1. 3C-carborundum, native Si interstitial (Si_i), 3C polytype, +2 charge state, S = 1, approximately C_3v symmetry: DFT-HSE06 (remark: the ground state is unsure; the cell is far too small for this state) total spin-up minus spin-down population of the C atoms 0.44 electrons, total spin-up minus spin-down population of the Si atoms 1.56 electrons